Computed values

Q: What does vdW-DF-cx give for Ga₂TlNaTe₄ [#97]?
A: The S-wave velocity of the polycrystalline material is 1.746 km/s and the θ$_{D}$^el is 187.8 K.

Task: estimate the PET-OMat-S (machine-learned potential) result for tetragonal Sr$_{2}$CaAsBr$_{3}$ [P4/mmm, no. 123].
Answer: S-wave velocity of the polycrystalline material 2.324 km/s and θ$_{D}$^el 237.0 K

Task: estimate the PET-MAD-S 1.6 (machine-learned potential) result for orthorhombic tantalum vanadium carbide (TaV$_{2}$C$_{3}$) [Immm, no. 71].
Answer: S-wave velocity of the polycrystalline material 3.799 km/s and θ$_{D}$^el 589.5 K

Task: estimate the SevenNet-0 (machine-learned potential) result for triclinic K$_{2}$Li$_{8}$TaNbO$_{10}$ [P1, no. 1].
Answer: S-wave velocity of the polycrystalline material 3.206 km/s and θ$_{D}$^el 470.8 K

Q: What does PET-OMat-S (machine-learned potential) give for orthorhombic In$_{2}$GaAlAs$_{2}$P$_{2}$ [Pmm2, no. 25]?
A: The S-wave velocity of the polycrystalline material is 2.750 km/s and the θ$_{D}$^el is 311.7 K.

Task: estimate the SevenNet-0 (machine-learned potential) result for cubic Co$_{3}$Pd intermetallic [Pm-3m, no. 221].
Answer: S-wave velocity of the polycrystalline material 2.403 km/s and θ$_{D}$^el 350.6 K

Task: estimate the PET-OMAD-S (machine-learned potential) result for Hf2AlRu3 [P-3m1].
Answer: S-wave velocity of the polycrystalline material 2.818 km/s and θ$_{D}$^el 376.4 K

Task: estimate the PET-OMat-S (machine-learned potential) result for Mg₆SeSTe₄ [#8].
Answer: S-wave velocity of the polycrystalline material 2.731 km/s and θ$_{D}$^el 311.5 K

Q: What does PET-OMAD-S (machine-learned potential) give for monoclinic CdMg$_{2}$ZnS$_{3}$Se [Cm, no. 8]?
A: The S-wave velocity of the polycrystalline material is 2.283 km/s and the θ$_{D}$^el is 268.9 K.

Q: What does EAM (force field) give for cubic Al$_{3}$Co intermetallic [Pm-3m, no. 221]?
A: The S-wave velocity of the polycrystalline material is 3.468 km/s and the θ$_{D}$^el is 465.9 K.

Q: What does MACE-MPA-0+D3(BJ) (machine-learned potential) give for cubic magnesium zinc aluminum oxide (MgZnAl$_{4}$O$_{8}$) [F-43m, no. 216]?
A: The S-wave velocity of the polycrystalline material is 5.006 km/s and the θ$_{D}$^el is 783.5 K.

Q: What does PET-OMAD-S (machine-learned potential) give for Sr3Zn6As2PSb3 [P31m]?
A: The S-wave velocity of the polycrystalline material is 1.932 km/s and the θ$_{D}$^el is 224.4 K.

Q: What does SevenNet-0 (machine-learned potential) give for orthorhombic CdMgAl$_{2}$Ga$_{2}$O$_{8}$ [Imm2, no. 44]?
A: The S-wave velocity of the polycrystalline material is 3.496 km/s and the θ$_{D}$^el is 527.9 K.

Task: estimate the GGA-PBEsol result for monoclinic SnSi$_{3}$O$_{8}$ [P2, no. 3].
Answer: S-wave velocity of the polycrystalline material 5.376 km/s and θ$_{D}$^el 864.9 K

Q: What does MACE-MPA-0 (machine-learned potential) give for Li4ZrPbO6 [C2]?
A: The S-wave velocity of the polycrystalline material is 2.831 km/s and the θ$_{D}$^el is 423.8 K.

Task: estimate the SevenNet-0 (machine-learned potential) result for rhombohedral scandium indium aluminum oxide (ScInAl$_{2}$O$_{6}$) [R3, no. 146].
Answer: S-wave velocity of the polycrystalline material 4.165 km/s and θ$_{D}$^el 634.9 K

Task: estimate the GGA-PBEsol result for orthorhombic SnGe$_{2}$Si$_{5}$ [Amm2, no. 38].
Answer: S-wave velocity of the polycrystalline material 3.582 km/s and θ$_{D}$^el 420.2 K

Task: estimate the PET-OMat-S (machine-learned potential) result for monoclinic Al$_{6}$PAs$_{2}$Sb$_{3}$ [Pm, no. 6].
Answer: S-wave velocity of the polycrystalline material 3.027 km/s and θ$_{D}$^el 337.2 K

Task: estimate the PET-OMAD-S (machine-learned potential) result for monoclinic beryllium zinc cadmium telluride (BeZnCdTe$_{3}$) [Cc, no. 9].
Answer: S-wave velocity of the polycrystalline material 1.957 km/s and θ$_{D}$^el 215.1 K

Q: What does MACE-MPA-0+D3(BJ) (machine-learned potential) give for monoclinic K$_{3}$Na$_{3}$Sb$_{2}$O$_{8}$ [P2, no. 3]?
A: The S-wave velocity of the polycrystalline material is 2.277 km/s and the θ$_{D}$^el is 310.3 K.

Q: What does GGA-PBEsol give for orthorhombic BaSrTiNbO$_{6}$ [Pmmm, no. 47]?
A: The S-wave velocity of the polycrystalline material is 4.151 km/s and the θ$_{D}$^el is 588.5 K.

Task: estimate the GGA-PBE result for monoclinic gallium scandium nitride (Ga$_{2}$ScN$_{3}$) [Cm, no. 8].
Answer: S-wave velocity of the polycrystalline material 3.733 km/s and θ$_{D}$^el 532.6 K

Task: estimate the PET-OMAD-S (machine-learned potential) result for Mg2CdHg3S6 [Cm].
Answer: S-wave velocity of the polycrystalline material 1.702 km/s and θ$_{D}$^el 197.6 K

Task: estimate the r²SCAN result for tetragonal Sn$_{2}$AsP [P4/mmm, no. 123].
Answer: S-wave velocity of the polycrystalline material 2.473 km/s and θ$_{D}$^el 290.3 K

Q: What does MACE-MPA-0 (machine-learned potential) give for Mg2ZnCd5O8 [Cm]?
A: The S-wave velocity of the polycrystalline material is 2.179 km/s and the θ$_{D}$^el is 296.4 K.

Q: What does PET-MAD-S 1.6 (machine-learned potential) give for rhombohedral hafnium zirconium nitride (HfZr$_{5}$N$_{8}$) [R-3m, no. 166]?
A: The S-wave velocity of the polycrystalline material is 3.865 km/s and the θ$_{D}$^el is 540.7 K.

Q: What does PET-OMAD-S (machine-learned potential) give for orthorhombic Sc$_{3}$Ta$_{3}$AlGaN$_{2}$ [Amm2, no. 38]?
A: The S-wave velocity of the polycrystalline material is 2.873 km/s and the θ$_{D}$^el is 384.4 K.

Q: What does GGA-PBE give for LiPSe2 [Cc]?
A: The S-wave velocity of the polycrystalline material is 1.914 km/s and the θ$_{D}$^el is 224.9 K.

Task: estimate the GGA-PBEsol result for monoclinic Na$_{5}$LiCl$_{4}$Br$_{2}$ [C2, no. 5].
Answer: S-wave velocity of the polycrystalline material 2.357 km/s and θ$_{D}$^el 276.4 K

Q: What does MACE-MPA-0 (machine-learned potential) give for tetragonal thallium indium telluride (TlInTe$_{5}$) [I-4, no. 82]?
A: The S-wave velocity of the polycrystalline material is 1.105 km/s and the θ$_{D}$^el is 110.7 K.

Q: What does PET-MAD-S 1.6 (machine-learned potential) give for monoclinic Mg$_{2}$Cd$_{2}$ZnHg$_{3}$Te$_{8}$ [Cm, no. 8]?
A: The S-wave velocity of the polycrystalline material is 1.506 km/s and the θ$_{D}$^el is 155.5 K.

Task: estimate the SevenNet-l3i5 (machine-learned potential) result for orthorhombic lanthanum scandium sulfide (LaSc$_{2}$S$_{3}$) [Immm, no. 71].
Answer: S-wave velocity of the polycrystalline material 2.816 km/s and θ$_{D}$^el 345.0 K